{"compound": "MnP-type PdSi", "space_group": "Pnma", "system": "C substituting for Si, 1 in 16", "method": "DFT (r2SCAN)", "density of states within about 0.4 eV of the Fermi level [states/eV per atom]": 0.284}
{"compound": "TiNi2Al3", "space_group": "P-3m1", "system": "(10-10) slab, thickness t = 7.2 Å", "method": "DFT-PBE", "work function [eV]": 4.21}
{"compound": "WSSe", "space_group": "P-3m1", "system": "2D form, N = 3 layers", "method": "PET-OMat-S+D3(BJ) (machine-learned potential)", "cleavage energy [J/m²]": 0.57}
{"compound": "HfNi3", "space_group": "P63/mmc", "system": "(0001) slab, thickness t = 12.9 Å", "method": "DFT-PBE", "remark": "doubtful", "density of states within about 0.2 eV of the Fermi level [states/eV per atom]": 0.348}
{"compound": "BaTiSe2H2", "space_group": "Pmm2", "system": "Cl_Se (6-fold site), 1-in-8 replacement", "method": "DFT-PBE", "remark": "doubtful", "net spin moment of the cell [μB]": 1}
{"compound": "rutile VO2", "system": "(1 0 0) slab, thickness t = 4.6 Å", "method": "PBE+U", "spin polarisation near the Fermi level [%]": 100, "largest spin moment on one atom [μB]": 1.128}
{"compound": "Cs2HfS3", "space_group": "P21/m", "system": "(010) surface, 5.8 Å film", "method": "DFT-PBEsol", "mean distance to the nearest neighbour [Å]": 2.704, "distance between the film's outermost nuclei [Å]": 6.928, "shortest distance between two atoms [Å]": 2.316}
{"compound": "ordered In0.375Ga0.125Al0.5P0.75As0.25", "space_group": "Pm", "method": "DFT-PBEsol", "mean distance from Ga to its 4 nearest neighbours [Å]": 2.390, "mean distance from In to its 4 nearest neighbours [Å]": 2.530}
{"compound": "Sc2TaNbO8", "space_group": "P2", "method": "DFT-PBEsol", "lattice constant a [Å]": 4.797, "lattice constant b [Å]": 5.657, "lattice constant c [Å]": 5.077, "density [g/cm³]": 5.928, "mean distance to the nearest neighbour [Å]": 1.942, "β of the conventional cell [°]": 91.28}
{"compound": "Zn2SSe", "space_group": "P3m1", "system": "P substituting for Se (site 3 of 3), 16.7% P", "method": "DFT (r2SCAN)", "remark": "doubtful: the moment doesn't fit the electron count, so bands are partly filled on this k-mesh", "net spin moment of the cell [μB]": 0.535, "largest spin moment on one atom [μB]": 0.186}
{"compound": "NbC", "space_group": "I4/mmm", "system": "(001) biaxial strain, ε_∥ = +1.6%", "method": "DFT-PBEsol", "density of states within about 0.4 eV of the Fermi level [states/eV per atom]": 0.376}
{"compound": "wurtzite CdS", "space_group": "P63mc", "system": "(10-10) surface, 3.6 Å film", "method": "DFT-PBEsol", "theoretical band gap [eV]": 1.98, "experiment": "bulk CdS (hexagonal, P63mc): band gap = 2.42 eV"}
{"compound": "ordered Ta0.5Nb0.5P", "space_group": "P-6m2", "system": "Hf_Ta, 1-in-9 replacement", "method": "rSCAN", "remark": "doubtful: it includes the strain energy of another functional's geometry", "substitution energy [eV]": -0.25}
{"compound": "ZrNiGe2", "space_group": "Pmn21", "system": "(100) surface, 5.9 Å film", "method": "vdW-DF-cx", "density of states within about 0.2 eV of the Fermi level [states/eV per atom]": 0.572}
{"compound": "ZrTiSi4", "space_group": "P21/m", "system": "(010) surface, 7.3 Å film", "method": "optB88-vdW", "remark": "doubtful: it includes the strain energy of another functional's geometry", "surface energy [J/m²]": 1.66}
{"compound": "hcp Cu", "system": "(0001) slab, thickness t = 10.3 Å", "method": "MS2", "work function [eV]": 4.92, "experiment": "Cu (Fm-3m): work function = 4.47 eV (mean of literature values)"}